Calculated properties

When a suspended (010)-oriented film, 0.67 nm in thickness, of NiSi (No. 62) (4 atomic layers, with 3.5 Cl atoms/nm² adsorbed in an ordered layer on the top face) is calculated with r2SCAN (remark: not checked against measurements), the [E(slab + n Cl) − E(slab) − (n/2) E(Cl2)]/n without ZPE is -2.27 eV.